DFT results

Crystal, Space group, System, Method, Remark, Result
TiHg, -, "(101) thin film, about 14 Å thick, with Ag for the outermost Hg", DFT-HSE06, -, electronic DOS in a window of about ±0.2 eV centered on the Fermi energy 0.417 states/eV per atom; electron spin polarization in an energy window around EF 17.68 %; largest single-site spin moment (m_max) 1.676 Bohr magnetons
hexagonal Zr3IrNi2Zn3 (10-10), P-62m, 12.2 Å film, DFT-HSE06, -, electronic DOS in a window of about ±0.2 eV centered on the Fermi energy 0.500 states/eV per atom
orthorhombic TaCo2B4 (001), Immm, 18.5 Å film, HISS, -, electronic DOS in a window of about ±0.2 eV centered on the Fermi energy 0.259 states/eV per atom
tetragonal LaPd2GaGe (100), P4/nmm, 8.6 Å film, rMS-RPBEl, -, electronic DOS in a window of about ±0.2 eV centered on the Fermi energy 0.585 states/eV per atom
hexagonal CaYS2 (11-20), P6_3/mmc, 7.7 Å film, DFT-PBEsol, -, electronic DOS in a window of about ±0.2 eV centered on the Fermi energy 0.550 states/eV per atom
rhombohedral PdNi7 (11-20), R-3m, 6.3 Å film, DFT-r2SCAN, -, electronic DOS in a window of about ±0.2 eV centered on the Fermi energy 1.248 states/eV per atom; electron spin polarization in an energy window around EF -74.05 %; largest single-site spin moment (m_max) 0.940 Bohr magnetons
cubic Rb2AcOsO6 (110), Fm-3m, 12.3 Å film, DFT-PBEsol, -, electronic DOS in a window of about ±0.2 eV centered on the Fermi energy 0.521 states/eV per atom
NbRh, P4/mmm, -, HSE12s+SOC, -, electronic DOS in a window of about ±0.2 eV centered on the Fermi energy 0.696 states/eV per atom; mean Fermi speed 7.083 10⁵ m/s
rhombohedral FeCu2Al4 (0001), R-3m, 19.7 Å film, WC, -, electronic DOS in a window of about ±0.2 eV centered on the Fermi energy 0.431 states/eV per atom; electron spin polarization in an energy window around EF 20.48 %; largest single-site spin moment (m_max) 0.630 Bohr magnetons
Zn4Al3, P63/m, "(0001) surface, 9.2 Å film", HLE17, -, electronic DOS in a window of about ±0.2 eV centered on the Fermi energy 0.355 states/eV per atom
tetragonal TiNb2Mn3 (110), P4/mmm, 8.5 Å film, DFT-PBEsol, doubtful, electronic DOS in a window of about ±0.2 eV centered on the Fermi energy 1.006 states/eV per atom
orthorhombic MgNiIn (100), Pnma, 12.8 Å film, DFT (LDA), -, electronic DOS in a window of about ±0.2 eV centered on the Fermi energy 0.618 states/eV per atom